r2SCAN on HSE06 geometries predicts that a Ti substitutional on Si adjacent to a Si vacancy in 4H-SiC (4H polytype, charge -2, spin 1, on the hexagonal site of Si and the quasi-cubic site of Si, about Cs symmetry, nucleus: C with 3 Si at 1.84 Å, 3.33 Å from the atom with the most spin) (remark: in a test radical the isotropic part was over 25% off the all-electron value) has a ¹³C isotropic hyperfine parameter a_iso of 74.9 MHz and a ¹³C anisotropic hyperfine parameter b (A∥ = a + 2b) of 23.9 MHz.